DFT results

formula  space group  method  result
InAu2Sr2  C2/c, no. 15  DFT (r2SCAN)  interband ε2 (3 eV) 4.4; interband ε2 (5 eV) 5.1
Nb2Rb5S4Cl9  Immm, no. 71  r²SCAN+rVV10 shifted to the HSE06 gap  refractive index at 589 nm (along a) 2.00; refractive index at 589 nm (along b) 1.97; refractive index at 589 nm (along c) 2.13